Simulation summary

According to r2SCAN on r2SCAN+rVV10 geometries, a freestanding (10-10)-oriented α-Al<sub>2</sub>O<sub>3</sub> (corundum structure, R-3c) film 8 cation layers thick (indexed on a 4.8 × 4.8 × 13.0 Å cell, 2×1 cell, bare, doped with 2 Mg for Al and 1 O vacancy per 123 Å² cell, dopants in the second cation layer) (remark: not checked against measurements; includes a move of the O vacancy to the surface) has a solution energy (taking up rock-salt MgO and giving off corundum) of 0.257 eV per Mg and an E<sub>vac</sub> offset change vs. undoped film (dopant-side face − far face) of 0.10 eV.
According to LDA on r2SCAN+rVV10 geometries, a t-HfO<sub>2</sub> (101) slab in vacuum (P42/nmc, 6 cation layers) (indices referred to a 3.6 × 3.6 × 5.2 Å cell, clean surfaces, 1 Mg substituting for Hf and 1 O vacancy per 45 Å² surface cell, dopants in the second cation layer from the surface) (remark: not checked against measurements; the doped film is only metastable) has a solution energy (taking up rock-salt MgO and giving off monoclinic HfO2) of 0.591 eV per Mg and an E<sub>vac</sub> offset change vs. undoped film (dopant-side face − far face) of -0.63 eV.